First-principles data

HfPdSb (P-62m) | N12 | enthalpy of formation -0.71 eV atom⁻¹
LaYRuCu (F-43m) | r2SCAN | enthalpy of formation -0.21 eV atom⁻¹